r2SCAN+rVV10 gives a sheet of Hf3SnSe6Te2 a density of states within about 0.4 eV of the Fermi energy of 0.142 states/eV per atom.

mBEEF gives tetragonal LaRhPdGa2 in P4/nmm a density of states within about 0.4 eV of the Fermi energy of 0.511 states/eV per atom.

r2SCAN+D3(BJ) predicts that monoclinic Hf2ZrNbS8 in Pm has a density of states within about 0.4 eV of the Fermi energy of 0.303 states/eV per atom.

mBEEF gives tetragonal Ir5ZnAl4 in P4/mmm a density of states within about 0.4 eV of the Fermi energy of 0.155 states/eV per atom.

HISS predicts that neutral H in an interstitial position in monoclinic Pd2SnTe3Se3 in Cm (27-atom supercell) has a density of states within about 0.4 eV of the Fermi energy of 0.326 states/eV per atom.

HSE06 predicts that a Pd dopant on a Pt site (next to 8 Ag and 4 Pt) in monoclinic Pt5Ag6 in Cm (on 1 of 15 sublattice sites) has a density of states within about 0.4 eV of the Fermi energy of 0.351 states/eV per atom.

r2SCAN+SOC gives a Pb dopant on an Ag site in tetragonal LaAg2Al2 in I4/mmm (on 1 of 10 sublattice sites) a density of states within about 0.4 eV of the Fermi energy of 0.490 states/eV per atom.

PBEsol gives a La dopant on an Y site in rhombohedral Y2Rh3Ge in R-3m (on 1 of 8 sublattice sites) a density of states within about 0.4 eV of the Fermi energy of 0.524 states/eV per atom.

PBEsol gives Ni substituting for Cu (next to 8 Cu and 4 Ta) in Ta2Cu3 in I4/mmm (1 in 15) a density of states within about 0.4 eV of the Fermi energy of 0.770 states/eV per atom.

optPBE-vdW gives a neutral Y vacancy defect (next to 3 Se and 3 Te) in rhombohedral Y8PTe4Se3 in R-3m (32-atom supercell) a density of states within about 0.4 eV of the Fermi energy of 0.422 states/eV per atom.

AM05+SOC predicts that orthorhombic FeCo2SiGe in Pmma has a density of states within about 0.4 eV of the Fermi energy of 0.873 states/eV per atom, a largest on-site spin moment of 2.020 Bohr magnetons and a maximum absolute site-resolved orbital moment m_orb of 0.044 Bohr magnetons.

HSE06 gives Zn substituting for In in InGaSn2 in P4/mmm (1 in 8) (remark: doubtful: the cells may differ in a second way, such as a distortion that only some of them made, so their differences needn't come from the stated change) a density of states within about 0.4 eV of the Fermi energy of 0.433 states/eV per atom.

rVV10 predicts that a Se dopant on a S site in tetragonal AuAg2S2 in I4/mmm (on 1 of 10 sublattice sites) has a density of states within about 0.4 eV of the Fermi energy of 0.241 states/eV per atom.

PBEsol predicts that a Gd dopant on a Mo site in tetragonal vanadyl molybdate in P4/n (on 1 of 4 sublattice sites) (remark: doubtful: the average over energy may be far from the value at the Fermi level itself, and can even change the other way) has a density of states within about 0.4 eV of the Fermi energy of 0.163 states/eV per atom.

HSE06 predicts that a neutral Ga vacancy defect in trigonal ZrAuGa in P3m1 (54-atom supercell) has a density of states within about 0.4 eV of the Fermi energy of 0.244 states/eV per atom.

LDA gives Mo2Ru5 in R-3m a density of states within about 0.4 eV of the Fermi energy of 1.134 states/eV per atom.